{"compound": "clean TiN(100) vs. amorphous Si3N4 (4.3 NH2/nm², 4.3 NH/nm²)", "system": "initial uptake of RuO4 after the inhibitor butanethiol (100 Pa; a layer with a one-molecule gap in each cell wherever it stays), p_precursor = 10 Pa", "method": "transition-state theory on r2SCAN+rVV10 (no better than guessing on published processes)", "remark": "this method missed its lab check on sticking probabilities; first steps on ideal surfaces, not a film's selectivity; one patch of a glass that a learned potential made; the limits are for a further step that takes 1 s or no time; the slab has a lower form; this approach missed its lab check on selectivity; uptake on TiN(100) is rough", "lower bound of log10 of the TiN(100)-to-Si3N4 uptake-rate ratio at 150 °C": 7.2, "lower bound of log10 of the TiN(100)-to-Si3N4 uptake-rate ratio at 250 °C": 6.2, "lower bound of log10 of the TiN(100)-to-Si3N4 uptake-rate ratio at 350 °C": 5.3, "log10 of the TiN(100)/Si3N4 uptake rate ratio, upper limit, at 150 °C": 10.2, "log10 of the TiN(100)/Si3N4 uptake rate ratio, upper limit, at 250 °C": 8.5, "log10 of the TiN(100)/Si3N4 uptake rate ratio, upper limit, at 350 °C": 7.3}